Calculated properties

a collision-limit estimate on r2SCAN-D4//PBE0-D3(BJ) predicts that the gas-phase reaction Y(SiMe3)3 → Y(SiMe3)2 + SiMe3 (remark: not checked against measurements) has a log10 of an upper bound on the high-pressure rate constant in s⁻¹ (200 °C) of -2.5, a log10 of an upper bound on the high-pressure rate constant in s⁻¹ (300 °C) of 1.4 and a log10 of an upper bound on the high-pressure rate constant in s⁻¹ (400 °C) of 4.1.

B2GP-PLYP-D3(BJ)//ωB97X-D3(BJ) gives the electron-induced heterolytic dissociation MoH(CO)3 → MoH(CO)2⁻ + CO⁺ in the gas phase (remark: not checked against measurements; a ground state's spin is unsure) a thermochemical threshold energy at 0 K of 13.91 eV.

HSE06-D3(BJ)//r2SCAN+rVV10 gives the reaction H2S(g) → SH* + H* (dissociative adsorption) at two neighbouring rebonded atoms at a step's foot (bare Si and bare Si) on otherwise H-passivated Si(001)-2×1 surface with rebonded SB steps (lateral cell area of 4.73 nm²) (remark: r2SCAN+rVV10 missed its lab check on barriers; a lower path may exist; the saddle may be that of another motion) an activation barrier (from the adsorbed state) of 0.02 eV, a transition-state energy (relative to the separated reactants) of -0.66 eV and a reverse barrier of 2.25 eV.

PBE0-D3(BJ) predicts that the gas-phase reaction Al(EtCp)(CH3)2 → Al(cyclo[C(CH2)CHCHCHCH])(CH3)2 + CH3 (remark: not checked against measurements) has a reaction enthalpy at 298 K of 304.2 kJ/mol and a reaction entropy at 298 K and 1 bar of 162 J/(mol K).

PBEsol (partly with r2SCAN force constants) + T-matrix and Boltzmann transport gives the Mg_In defect in rhombohedral indium gallium zinc oxide (ZnInGaO4) in R3m, No. 160 (ordered structure, charge state +1, phonon-carrier scattering neglected, defect concentration 1×10²⁰ cm⁻³, directionally averaged) (remark: the same calculation in r2SCAN missed its lab check on dopants that give free carriers; the defect's scattering is probably a little low; the real, disordered material conducts heat much less well) a lattice thermal conductivity at 300 K (free paths limited by boundaries to 20 nm) of 4.50 W/(m K), a lattice thermal conductivity at 300 K (free paths limited by boundaries to 100 nm) of 7.23 W/(m K) and a lattice thermal conductivity at 300 K (free paths limited by boundaries to 1000 nm) of 11.8 W/(m K).

optB88-vdW//rev-vdW-DF2 predicts that the reaction CH3C(CH2)CH3* → CH3C(CH2)CH2* + H* on N-terminated ε-TaN(10-11) (remark: the same calculation in rev-vdW-DF2 missed its lab check) has an activation barrier from the adsorbed reactant of 0.60 eV and an energy of the transition state relative to the gas-phase reactant of -1.30 eV.

RPBE-D3//r2SCAN+rVV10 predicts that 2,4-pentanedione (enol form) adsorbed on the bare (110) surface of In0.5Ga0.5As (molecularly adsorbed at 0.69 per nm²) (remark: the same calculation in r2SCAN+rVV10 missed its lab check; the alloy is an ordered stand-in) has an adsorption energy (negative if bound) of -0.71 eV.

r2SCAN with half a core hole gives an O atom (of a hydroxyl; neighbours Zn at 1.94 Å (which has 4 O), Zn at 2.22 Å (5 O), In at 2.26 Å (6 O); H at 0.991 Å; 0.99 Å from the defect) at interstitial H (charge +1; as a hydroxyl; nearest metals Zn at 2.2 Å, Zn at 2.3 Å, Zn at 2.4 Å, In at 2.8 Å and In at 2.9 Å) in amorphous In-Ga-Zn oxide (In:Ga:Zn = 5:1:6) (remark: such values missed their lab check; a learned potential made the glass) a shift of the onset of the O K-edge absorption (relative to the same atom without the defect) of 1.87 eV and a shift of the centroid of the O K-edge absorption (relative to the same atom without the defect) of 1.22 eV.

LAK on r2SCAN geometries predicts that an O atom (bonded to 2 Ga and 1 Zn; 2.50 Å from the defect) at an O vacancy holding one H (charge -1; as H on metal; the missing O was bonded to 2 Ga and 1 Zn; nearest metals Ga at 1.2 Å, Ga at 1.8 Å, Zn at 2.5 Å, Ga at 3.3 Å and Ga at 3.3 Å) in amorphous Ga-Zn-O with Ga:Zn = 5:1 (remark: such values missed their lab check; a learned potential made the glass; metals trap two of the electrons, and in HSE06 such forms are almost never as stable as charge +1; the sign means little, as η is near 1) has a quadrupole coupling C_Q of ¹⁷O of -4.67 MHz.

DD-r2SCAN gives Be on C's site in 4H-SiC in P63mc (on the quasi-cubic site of C, net spin 1 μB at charge -1 and 0 μB at charge -2) (remark: the same atoms are lower as another defect; such values missed their lab check) a relaxation energy (charge -1, from the geometry of charge -2) of 0.43 eV, a Huang Rhys factor (charge -1, from the geometry of charge -2) of 7.0, an effective phonon energy (charge -1, along the -1/-2 configuration coordinate) of 54 meV, a relaxation energy (charge -2, from the geometry of charge -1) of 0.41 eV, a Huang Rhys factor (charge -2, from the geometry of charge -1) of 6.9 and an effective phonon energy (charge -2, along the -1/-2 configuration coordinate) of 53 meV.

optB88-vdW//rev-vdW-DF2 gives the decomposition SiClI* → SiCl* + I* over Ni-terminated δ-Ni2Si(100), indexed with b < a < c (remark: not checked against measurements; an adsorbate has partly split) a reaction energy (each species adsorbed separately) of -0.27 eV.

r2SCAN+rVV10 predicts that the reaction Ru(tmm)(CO)3 → Ru(tmm)(CO)2* + CO* (Ru(tmm)(CO)3 = tricarbonyl(trimethylenemethane)ruthenium) at a full inhibitor layer of benzenethiol (bound by PhSH → C6H5* + S* + ½ H2; 1.9 per nm²), less one molecule per cell, on Ru (0001), bare (slab cell with a surface area of 1.57 nm²) (remark: not checked against measurements) has a reaction energy (from the separated reactants to the adsorbed products) of -3.97 eV.